DFT results

We ran RPBE//r²SCAN+rVV10 on the reaction O-H* + GaCl3 → O-GaCl2* + HCl (first ligand exchange) on hydroxylated α-cristobalite SiO2(101) (single silanols, 4.9 OH/nm²) (lateral cell size 1.63 nm²) (remark: r2SCAN+rVV10 missed its lab check on barriers) and found that its activation barrier (from the adsorbed state) is 1.05 eV, its transition-state energy (relative to the separated reactants) is 0.61 eV and its reverse barrier (from the adsorbed products) is 0.41 eV.
When the etch step F(g) → F (on the site's own Sn), with none of the surface's bonds parted (the first reaction of F• near the Sn-Si back bond of (*Si)2SnF2; once the site has reacted with 1 F2; Sn in place of the reacting Si atom) on Si(100)-(2×1), with one F on each dimer atom (1.18 nm² cell) is calculated with RPBE//r²SCAN+rVV10 (remark: r2SCAN+rVV10 missed its lab check on barriers; a barrierless path may exist; another bond may react more easily; its electronic state is in doubt; semilocal DFT tends to lower or remove radicals' barriers; the etchant has already bound at the start; the saddle may be that of another motion), the activation barrier (from the start of the path) is 0.02 eV and the transition-state energy (relative to the separated reactants) is -2.92 eV.
We ran HSE06-D3(BJ)//r²SCAN+rVV10 with a ωB97M-V cluster correction on the etch step (*Ge)2(*GeH)Ge(OH) + HF(g) → (*Ge)(*GeH)GeF(OH) + *GeH (HF breaking the Ge-Ge back bond) on (2×1)-reconstructed Ge(100) surface with each dimer atom capped by a single H (1.28 nm² slab model) (remark: r2SCAN+rVV10 missed its lab check on barriers) and found that its activation barrier (from the adsorbed state) is 2.00 eV, its transition-state energy (relative to the separated reactants) is 1.41 eV and its reverse barrier is 1.32 eV.
When the etch step (*N)2GeF2 + HF(g) + H2O(g) → (*N)GeF3···*NH + H2O(g) (HF adding across the Ge-N back bond, with H2O as the proton's relay; once the site has reacted with 1 HF; Ge in place of the reacting Si atom; the site also has a dative bond to *NH2) on β-Si3N4(0001) with 6.0 NH2 and 6.0 NH per nm² (1.50 nm² cell) is calculated with HSE06-D3(BJ)//r²SCAN+rVV10 (remark: r2SCAN+rVV10 missed its lab check on barriers; a higher saddle may lie on the way), the activation barrier (from the adsorbed state) is 1.17 eV.
We ran r²SCAN+rVV10 on the reaction CH2* → CH* + H* (decomposition of an adsorbed fragment; the group's H moves to a surface Ge atom that is two bonds from its site) bridging the two atoms of one dimer (Ge and Ge) on Ge-terminated Si(001)-2×1, otherwise clean (lateral cell size 2.36 nm²) (remark: this method missed its lab check on barriers) and found that its activation barrier is 2.62 eV and its reverse barrier is 1.40 eV.